Calculated properties

formula  symmetry  system  method  result
TiNiP  Pnma  (0 0 1)-oriented surface, 3.4-Å-thick slab  DFT-PBEsol  work function 3.65 eV
FeCo2B  Pnma  (0 1 0)-oriented surface, 9.8-Å-thick slab  DFT-r2SCAN  net magnetic moment μ 1.43 μB per atom